Calculated properties

When a shorted capacitor of polar (Pca21) Hf0.5Zr0.5O2 (001) between Ti-ended TiN(111) electrodes (8 cation planes thick, ordered alloy, rock-salt TiN strained to fit the film, abrupt single-domain model, polarization counted from cubic fluorite, with Ta in place of all the outermost cations and 1/2 O added for each outermost cation at its top interface, polarized toward the top interface) is calculated with TASK on r2SCAN+rVV10 geometries (remark: the same calculation in HSE06 missed its lab check), the n-type Schottky barrier with polarisation pointing away from the interface is 1.19 eV, the Schottky barrier for electrons ΦBn (P toward the contact) is 1.48 eV, the Schottky barrier for holes ΦBp (P away from the contact) is 4.16 eV and the p-type SBH (polarization into the interface) is 3.86 eV.

When a wurtzite-structured Al₀.₆₇Sc₀.₃₃N(0001) thin film with ruthenium (0001) top and bottom electrodes shorted together (8 cation planes thick, ordered alloy with zigzag chains of the rarer cation, hcp Ru strained to fit the film, abrupt single-domain model, with 1/3 N removed for each outermost cation at its top interface, polarized toward the top interface) is calculated with PBEsol on r2SCAN+rVV10 geometries (remark: the same calculation in HSE06 missed its lab check), the n-type Schottky barrier with polarisation pointing away from the interface is 1.09 eV, the Schottky barrier for electrons ΦBn (P toward the contact) is 0.61 eV, the Schottky barrier for holes ΦBp (P away from the contact) is 1.63 eV and the p-type SBH (polarization into the interface) is 2.10 eV.

When a ferroelectric o-phase (Pca21) Hf₀.₅Zr₀.₅O₂ (001) layer between two grounded Mo (110) contacts (8 cation planes thick, ordered alloy, bcc Mo strained to fit the film, abrupt single-domain model, polarization counted from cubic fluorite, with Mo in place of all the outermost cations and 1 O added for each outermost cation at its top interface, polarized toward the top interface) is calculated with r2SCAN+rVV10 (remark: the same calculation in HSE06 missed its lab check), the n-type Schottky barrier with polarisation pointing away from the interface is 1.64 eV, the Schottky barrier for electrons ΦBn (P toward the contact) is 2.35 eV, the Schottky barrier for holes ΦBp (P away from the contact) is 2.98 eV and the p-type SBH (polarization into the interface) is 2.27 eV.

We ran PBEsol on r2SCAN+rVV10 geometries on a ferroelectric o-phase (Pca21) ZrO₂ (001) layer between two grounded Mo (110) contacts (8 cation planes thick, bcc Mo strained to fit the film, abrupt single-domain model, polarization counted from cubic fluorite, with 1/2 O removed for each outermost cation at its top interface, polarized toward the top interface) (remark: the same calculation in HSE06 missed its lab check) and found that its n-type Schottky barrier with polarisation pointing away from the interface is 1.16 eV, its Schottky barrier for electrons ΦBn (P toward the contact) is 0.86 eV, its Schottky barrier for holes ΦBp (P away from the contact) is 2.70 eV and its p-type SBH (polarization into the interface) is 3.00 eV.